Calculated properties

[PBEsol+U] BaCoF4 in Cc: stiffness coefficient c44 = 14.4 GPa, stiffness coefficient c55 = 38.1 GPa, stiffness coefficient c66 = 26.2 GPa, stiffness coefficient c15 = 0.5 GPa, stiffness coefficient c25 = -0.6 GPa, stiffness coefficient c35 = 0.2 GPa
[DFT-r2SCAN] lithium zinc orthogermanate in Pc: stiffness coefficient c46 = 1.0 GPa
[r2SCAN+rVV10 and r2SCAN] Ba2OS in Pmn21: stiffness coefficient c11 = 96.8 GPa, stiffness coefficient c12 = 41.0 GPa, stiffness coefficient c13 = 29.8 GPa, stiffness coefficient c22 = 100 GPa, stiffness coefficient c23 = 34.3 GPa, stiffness coefficient c33 = 77.1 GPa
[DFT-r2SCAN] wurtzite boron monophosphide in P63mc: stiffness coefficient c11 = 427 GPa, stiffness coefficient c12 = 57.5 GPa, stiffness coefficient c13 = 20.3 GPa, stiffness coefficient c33 = 478 GPa, stiffness coefficient c44 = 144 GPa
[DFT-r2SCAN] Rb5Li6B11O22 in C2: stiffness coefficient c46 = 8.8 GPa
[r2SCAN+U and HSE06] SrLaCrO4 in I4mm: stiffness coefficient c11 = 297 GPa, stiffness coefficient c12 = 67.9 GPa, stiffness coefficient c13 = 94.5 GPa, stiffness coefficient c33 = 301 GPa, stiffness coefficient c44 = 80.9 GPa, stiffness coefficient c66 = 76.4 GPa
[r2SCAN+rVV10 and HSE06] MnInAlSe4 in I-4: stiffness coefficient c11 = 50.3 GPa, stiffness coefficient c12 = 24.3 GPa, stiffness coefficient c13 = 32.9 GPa, stiffness coefficient c33 = 52.6 GPa, stiffness coefficient c44 = 27.6 GPa, stiffness coefficient c66 = 21.4 GPa
[DFT-r2SCAN] digold trioxide in Fdd2: stiffness coefficient c11 = 212 GPa, stiffness coefficient c12 = 79.6 GPa, stiffness coefficient c13 = 87.6 GPa, stiffness coefficient c22 = 237 GPa, stiffness coefficient c23 = 77.1 GPa, stiffness coefficient c33 = 94.6 GPa
[r2SCAN+rVV10 and r2SCAN] BaGeSe2 in Pmc21: stiffness coefficient c44 = 20.7 GPa, stiffness coefficient c55 = 26.0 GPa, stiffness coefficient c66 = 34.4 GPa
[DFT-r2SCAN] zinc tin diphosphide in P-4m2: stiffness coefficient c11 = 143 GPa, stiffness coefficient c12 = 27.2 GPa, stiffness coefficient c13 = 54.8 GPa, stiffness coefficient c33 = 112 GPa, stiffness coefficient c44 = 56.8 GPa, stiffness coefficient c66 = 29.7 GPa
[r2SCAN+rVV10 and r2SCAN] ordered Hg0.5Cd0.5Te in Pmn21: stiffness coefficient c11 = 61.0 GPa, stiffness coefficient c12 = 36.7 GPa, stiffness coefficient c13 = 29.3 GPa, stiffness coefficient c22 = 60.4 GPa, stiffness coefficient c23 = 29.3 GPa, stiffness coefficient c33 = 73.3 GPa
[DFT-r2SCAN] CuGe2P3 in Cc: stiffness coefficient c46 = -14.6 GPa
[r2SCAN+U+rVV10 and HSE06] vanadyl molybdate in Cm: stiffness coefficient c11 = 254 GPa, stiffness coefficient c12 = 96.6 GPa, stiffness coefficient c13 = 81.9 GPa, stiffness coefficient c22 = 268 GPa, stiffness coefficient c23 = 60.3 GPa, stiffness coefficient c33 = 82.2 GPa
[DFT-r2SCAN] CuPtPS2 in Cmc21: stiffness coefficient c11 = 209 GPa, stiffness coefficient c12 = 110 GPa, stiffness coefficient c13 = 65.7 GPa, stiffness coefficient c22 = 201 GPa, stiffness coefficient c23 = 67.7 GPa, stiffness coefficient c33 = 274 GPa
[r2SCAN+U and HSE06] Sc2Ti4O9 in Cc: stiffness coefficient c11 = 313 GPa, stiffness coefficient c12 = 155 GPa, stiffness coefficient c13 = 143 GPa, stiffness coefficient c22 = 315 GPa, stiffness coefficient c23 = 137 GPa, stiffness coefficient c33 = 253 GPa
[DFT-r2SCAN] Ag2ZnSnS4 in I-4: stiffness coefficient c16 = -0.6 GPa
[r2SCAN+U and HSE06] Ca2CoSi2O7 in P-421m: stiffness coefficient c11 = 148 GPa, stiffness coefficient c12 = 96.2 GPa, stiffness coefficient c13 = 57.1 GPa, stiffness coefficient c33 = 159 GPa, stiffness coefficient c44 = 23.9 GPa, stiffness coefficient c66 = 55.4 GPa
[r2SCAN+U and HSE06] ZnMnSnO4 in P4122: stiffness coefficient c11 = 235 GPa, stiffness coefficient c12 = 98.7 GPa, stiffness coefficient c13 = 130 GPa, stiffness coefficient c33 = 199 GPa, stiffness coefficient c44 = 69.2 GPa, stiffness coefficient c66 = 33.8 GPa
[DFT-r2SCAN] SrPtTeO6 in P312: stiffness coefficient c11 = 228 GPa, stiffness coefficient c12 = 119 GPa, stiffness coefficient c13 = 63.4 GPa, stiffness coefficient c33 = 114 GPa, stiffness coefficient c44 = 44.4 GPa, stiffness coefficient c15 = -13.2 GPa
[DFT-r2SCAN] ordered GaAs0.75P0.25 in P-43m: stiffness coefficient c11 = 123 GPa, stiffness coefficient c12 = 52.8 GPa, stiffness coefficient c44 = 63.3 GPa
[r2SCAN+rVV10 and r2SCAN] ordered Mg0.75Cd0.25Te in P-43m: stiffness coefficient c11 = 50.0 GPa, stiffness coefficient c12 = 34.5 GPa, stiffness coefficient c44 = 18.8 GPa
[r2SCAN and HSE06] Ca11Mn2N10 in Cm: stiffness coefficient c44 = 22.0 GPa, stiffness coefficient c55 = 20.7 GPa, stiffness coefficient c66 = 29.3 GPa, stiffness coefficient c15 = -8.1 GPa, stiffness coefficient c25 = -4.8 GPa, stiffness coefficient c35 = -3.8 GPa
[r2SCAN+rVV10 and r2SCAN] ordered CdSe0.25S0.75 in Pmn21: stiffness coefficient c44 = 13.3 GPa, stiffness coefficient c55 = 13.3 GPa, stiffness coefficient c66 = 14.4 GPa
[r2SCAN+U and HSE06] Sc2AlMoO6 in R3: stiffness coefficient c15 = -21.8 GPa
[DFT-r2SCAN] ZnBeS2 in Pmn21: stiffness coefficient c11 = 154 GPa, stiffness coefficient c12 = 32.6 GPa, stiffness coefficient c13 = 62.3 GPa, stiffness coefficient c22 = 171 GPa, stiffness coefficient c23 = 67.3 GPa, stiffness coefficient c33 = 131 GPa
[DFT-r2SCAN] Zn2InSbO6 in R3: stiffness coefficient c11 = 313 GPa, stiffness coefficient c12 = 156 GPa, stiffness coefficient c13 = 121 GPa, stiffness coefficient c33 = 256 GPa, stiffness coefficient c44 = 66.7 GPa, stiffness coefficient c14 = 3.5 GPa
[DFT-r2SCAN] Ga5As3S3 in Pmm2: stiffness coefficient c11 = 123 GPa, stiffness coefficient c12 = 11.1 GPa, stiffness coefficient c13 = 32.7 GPa, stiffness coefficient c22 = 113 GPa, stiffness coefficient c23 = 31.4 GPa, stiffness coefficient c33 = 77.4 GPa
[r2SCAN+U and HSE06] Ni3Ti3Te2O16 in Cm: stiffness coefficient c11 = 182 GPa, stiffness coefficient c12 = 73.0 GPa, stiffness coefficient c13 = 80.6 GPa, stiffness coefficient c22 = 243 GPa, stiffness coefficient c23 = 81.4 GPa, stiffness coefficient c33 = 219 GPa
[r2SCAN+rVV10 and r2SCAN] CaAu2F12 in C2: stiffness coefficient c11 = 26.7 GPa, stiffness coefficient c12 = 14.5 GPa, stiffness coefficient c13 = 16.0 GPa, stiffness coefficient c22 = 28.3 GPa, stiffness coefficient c23 = 13.7 GPa, stiffness coefficient c33 = 39.8 GPa
[DFT-r2SCAN] BaAg2SnS4 in I222: stiffness coefficient c44 = 14.6 GPa, stiffness coefficient c55 = 16.7 GPa, stiffness coefficient c66 = 18.8 GPa
[DFT-r2SCAN] BaTaVO6 in P3: stiffness coefficient c11 = 201 GPa, stiffness coefficient c12 = 98.5 GPa, stiffness coefficient c13 = 50.3 GPa, stiffness coefficient c33 = 99.2 GPa, stiffness coefficient c44 = 32.7 GPa, stiffness coefficient c14 = -4.8 GPa
[DFT-r2SCAN] SrCa3Si2 in Pmc21: stiffness coefficient c11 = 73.7 GPa, stiffness coefficient c12 = 31.4 GPa, stiffness coefficient c13 = 20.3 GPa, stiffness coefficient c22 = 68.1 GPa, stiffness coefficient c23 = 21.0 GPa, stiffness coefficient c33 = 61.1 GPa